Calculated properties

crystal	space group	system	functional	result
AtLaNiO6	P312	neutral fluorine interstitial (F_{i}), calculated in a cell of 27 atoms	HSE	theoretical gap between the highest occupied and lowest unoccupied levels 1.086 eV; total spin moment ms of the cell 1 μB; max. atomic spin moment ms 0.145 μB
Ag2GaIn2Sn3	C222	-	GGA-PBEsol	volume per atom 22.5 Å³ per atom